DFT results

| crystal | space group | theory | result |
|---|---|---|---|
| Co2Pt2O7 | Fd-3m | r2SCAN meta-GGA | mean spins with what they induce (Co) 2.01 μB |
| In5Ga2Sn4 | #12 | r2SCAN meta-GGA | states at the Fermi level per eV per atom of its element (In 5s) 0.091; states at the Fermi level per eV per atom of its element (In 5p) 0.32; states at the Fermi level per eV per atom of its element (Ga 4s) 0.095; states at the Fermi level per eV per atom of its element (Ga 4p) 0.26; states at the Fermi level per eV per atom of its element (Sn 5s) 0.074; states at the Fermi level per eV per atom of its element (Sn 5p) 0.36 |
| BeP | C2/m | r2SCAN shifted to the HSE06 gap | calculated onset above band gap 1.54 eV; onset of direct absorption at 10 per μm 2.59 eV; direct absorption at 589 nm 0.00 per μm; efficiency of an ideal solar cell 0.5 μm thick by direct absorption 3.5 % |
| Y3AsTe2 | #164 | HSE06 hybrid DFT | calculated band gap with spin-orbit coupling 0.00 eV |